Computed values

the reaction Mo(NH2)(HF)F5* → Mo(NH2)F5* + HF* on Mo/N-terminated β-Mo2N(001); harmonic transition-state theory on rev-vdW-DF2 (remark: this method missed its lab check on barriers); log₁₀ of the forward rate constant kf (s⁻¹) at 200 °C: 11.9; log₁₀ of the forward rate constant kf (s⁻¹) at 300 °C: 12.1; log₁₀ of the forward rate constant kf (s⁻¹) at 400 °C: 12.3; 300 °C reverse rate constant per site at unit coverages, log10(k/s⁻¹): 9.4
C₂H₆(ads) → 2 CH₃(ads) on RuAl(100) with Al termination; harmonic transition-state theory on rev-vdW-DF2 (remark: this method missed its lab check on barriers); log₁₀ of the forward rate constant kf (s⁻¹) at 200 °C: -11.8; log₁₀ of the forward rate constant kf (s⁻¹) at 300 °C: -7.4; log₁₀ of the forward rate constant kf (s⁻¹) at 400 °C: -4.3; 300 °C reverse rate constant per site at unit coverages, log10(k/s⁻¹): -10.7; log10 of the reactive sticking coefficient at 300 °C: -19.5
SiI₄_ads → SiI₃_ads + I_ads on silicon-terminated NiSi₂(111); harmonic transition-state theory on rev-vdW-DF2 (remark: this method missed its lab check on barriers; an adsorbate has partly split); log₁₀ of the forward rate constant kf (s⁻¹) at 200 °C: 11.5; log₁₀ of the forward rate constant kf (s⁻¹) at 300 °C: 11.6; log₁₀ of the forward rate constant kf (s⁻¹) at 400 °C: 11.7
reaction Ni(CH2CHCH2)(Cp)* → Ni(Cp)* + CH2CHCH2* on Al/Ni-terminated NiAl(110); harmonic transition-state theory on optB88-vdW//rev-vdW-DF2 (remark: the same calculation in rev-vdW-DF2 missed its lab check on barriers; DFT didn't follow the whole path); log₁₀ of the forward rate constant kf (s⁻¹) at 200 °C: -1.3; log₁₀ of the forward rate constant kf (s⁻¹) at 300 °C: 1.0; log₁₀ of the forward rate constant kf (s⁻¹) at 400 °C: 2.6; 300 °C reverse rate constant per site at unit coverages, log10(k/s⁻¹): -9.7; log10 of the reactive sticking coefficient at 300 °C: -10.0